Simulation summary

Calculations on gaseous PO2I (name: iododioxophosphorus) with binary-encounter-Bethe (BEB) theory on Hartree-Fock orbitals with an ωB97M-V threshold (remark: this method missed its lab check) yield a peak total electron-impact ionization cross section of 9.09 Å².

Calculations on Ge on the Ga site in luzonite-type AlAs4Ga3 (ordered alloy, under the most favorable growth conditions for the defect, Δμ_Ge = -0.05 eV and Δμ_Ga = -0.83 eV relative to the elemental phases) with r2SCAN with HSE06 band edges + a hydrogenic model with r2SCAN's band mass (remark: not checked against measurements) yield a formation energy with Fermi level at valence band top (charge 0) of 1.23 eV.

Calculations on Zn on Ga's site at the Ga core of the 90° Shockley partial in GaSb in F-43m (Burgers vector 1/6⟨112⟩, line along ⟨110⟩, glide plane (111), core structure: glide set, with the double-period reconstruction, one defect per 17.3 Å of line) with HSE06 on r2SCAN geometries (remark: the same calculation in r2SCAN missed its lab check in Si; includes the potential of a charged line, which depends on the cell; an electronic state is unsure) yield a binding energy to the dislocation (positive if they attract, Fermi level 0.1 eV above the valence band) of 0.44 eV and a binding energy to the dislocation (positive if they attract, Fermi level 0.68 eV above the valence band) of -0.04 eV.

Calculations on a shorted capacitor of polar (Pca21) HfO2 (001) between Mo(110) electrodes (8 cation planes thick, bcc Mo strained to fit the film, abrupt single-domain model, polarization counted from cubic fluorite, with 1 O added for each outermost cation at its top interface, polarized toward the top interface) with r2SCAN+rVV10 (remark: not checked against measurements) yield an out-of-plane polarization in the film's middle as a share of the bulk's of 100 %.